Simulation summary

Crystal, Symmetry, System, Functional, Remark, Initial-state S 2p binding-energy shift from the perfect crystal (one atom 3.9 Å from the defect's centre) [eV], Initial-state Zn 2p binding-energy shift from the perfect crystal (mean over 2 atoms 4.9 Å from the defect's centre) [eV], Initial-state Zn 2p binding-energy shift from the perfect crystal (mean over 2 atoms 5.0 Å from the defect's centre) [eV], Initial-state Zn 2p binding-energy shift from the perfect crystal (one atom 5.5 Å from the defect's centre) [eV]
zinc-blende ZnS, F-43m, "Na on Zn's site next to a vacancy of Zn, charge -1", DFT (r2SCAN), "such values missed their lab check, which had only other elements", -1.13, -0.44, -0.53, -0.56